First-principles data

Q: What does r2SCAN+rVV10 give for Li2PdSe2 [Cmc21]?
A: The volume per atom is 18.3 Å3/atom.

Q: What does r2SCAN meta-GGA give for Li4Se [I41/amd]?
A: The volume per atom is 20.5 Å3/atom.

Task: estimate the r2SCAN, from the elastic constants result for BaAl2S4 [I422].
Answer: compressional wave speed in the polycrystal 4.68 km/s, vt (polycrystal) 2.70 km/s and Debye characteristic temperature from elastic data 297 K

Task: estimate the r2SCAN, for the best-conducting or the mean polarisation result for NbSe2 [C2/m].
Answer: energy of the first plasmon for the polarisation of highest conductivity or averaged over polarisations 20.77 eV

Q: What does r2SCAN meta-GGA give for LiLaAu2P2 [P-3m1]?
A: The formation energy from the elements is -0.89 eV per atom.

Task: estimate the PBEsol, Reuss's bound at 300 K result for YSiB [P-6m2].
Answer: bulk modulus in the Reuss approximation at 300 K calculated with the PBEsol functional 130 GPa

Q: What does r2SCAN+rVV10 give for Li3Be2I7 [C2/m]?
A: The theoretical density is 4.16 g cm⁻³ and the cohesion energy is 2.87 eV per atom.

Q: What does r2SCAN meta-GGA give for B2 ScAl [Pm-3m]?
A: The volume per atom is 19.1 Å3/atom.

Q: What does r2SCAN+rVV10, averaged at 300 K give for SiSe2 [I-42d]?
A: The ⟨mh*⟩ is 1.08 m_0.

Task: estimate the r2SCAN meta-GGA result for Na3RhSi [P-6m2].
Answer: magnetic moment 0.00 μ_B/atom

Q: What does r2SCAN+rVV10 give for RbH2I2Br [Imm2]?
A: The formation energy from the elements is -0.66 eV per atom.

Q: What does GGA-PBEsol give for CaNiZnSi2 [I-4m2]?
A: The electron-phonon resistivity at 300 K is 11.3 uOhm cm.